Calculated properties

When Tb6Mg23 in Fm-3m (compare: mixture) is calculated with PBEsol against the same mixture, the energy in PBEsol above the mixture of its competing phases is 31 meV per atom.